{"compound": "Co(CH3N(CH2)CH2CH2N(CH3)CH3) adsorbed on Al/Co-terminated CoAl(110) precovered with 5.5 AlCl per nm²", "system": "0.91 nm² cell", "method": "rev-vdW-DF2", "remark": "an adsorbed state may be short-lived", "C-C bond length of the adsorbed species [Å]": 1.50}
{"compound": "polar orthorhombic (Pca21) ZrO2 with Mg on 6.25% of the cation sites and Mo on 6.25% of the cation sites", "system": "stress-free, one quasi-random Zr28Mg2Mo2O64 cell, single domain, axis 1 the long one and 3 along the polarization as counted from fluorite", "method": "DFT-PBEsol", "remark": "not checked against measurements", "piezoelectric charge constant d33 [pm/V]": -2.8, "piezoelectric charge constant d31 [pm/V]": -5.9, "piezoelectric charge constant d32 [pm/V]": -2.9, "piezoelectric charge constant d15 [pm/V]": -4.8, "piezoelectric charge constant d24 [pm/V]": 11.3, "d33,f of a substrate-clamped film along the c axis [pm/V]": -5.23}